{"compound": "Pb2Cd3SnS6", "space_group": "P3m1", "method": "r²SCAN", "heat of formation [eV atom⁻¹]": -0.65}
{"compound": "Au2Ag6Sb", "space_group": "Immm", "method": "WC", "remark": "doubtful", "density of states N(E) averaged over approximately E_F ± 0.2 eV [states/eV per atom]": 0.259}
{"compound": "ZrTaAl", "space_group": "P63/mmc", "method": "GGA-PBEsol", "elastic tensor component C33 [GPa]": 340.1, "elastic tensor component C44 [GPa]": 60.03, "Poisson's ratio ν_H in the Hill approximation": 0.283, "longitudinal wave velocity of the polycrystalline aggregate [km/s]": 5.190, "transverse sound velocity v_t of the polycrystalline aggregate [km/s]": 2.854, "θ_D from elastic constants [K]": 360.1}
{"compound": "Cu3In", "space_group": "Fm-3m", "method": "HISS", "volume per atom [Å^3/atom]": 14.2}
{"compound": "MnB4", "space_group": "Pnnm", "system": "-1.5% uniaxial strain along [001]", "method": "r²SCAN", "calculated E_gap [eV]": 0.00}
{"compound": "W3MoCu2Co10", "space_group": "P4/mmm", "system": "at 7.5 GPa", "method": "GGA-PBEsol", "remark": "doubtful: a reported test of magnetic order or of stability may not show what is said of it", "total magnetic moment per atom [Bohr magnetons per atom]": 0.11}
{"compound": "Mn4Co3Ni", "space_group": "I4/mmm", "method": "rVV10", "density of states N(E) averaged over approximately E_F ± 0.2 eV [states/eV per atom]": 0.830, "degree of spin polarisation around E_F [%]": 73.27, "Voigt–Reuss–Hill shear modulus [GPa]": 96.47, "Hill Young's modulus E_H [GPa]": 246.2, "elastic tensor component C11 [GPa]": 322.4, "elastic tensor component C12 [GPa]": 92.91}
{"compound": "trimanganese silicide", "space_group": "Pm-3n", "system": "ferromagnetically ordered", "method": "GGA-PBEsol", "density of states N(E) averaged over approximately E_F ± 0.2 eV [states/eV per atom]": 1.392, "degree of spin polarisation around E_F [%]": 36.22, "largest atomic spin magnetic moment [Bohr magnetons]": 0.536, "measured": "Mn3Si (Heusler type, Fm-3m): ordered moment 0.2 μB (for Mn, Mn II site, approximate)"}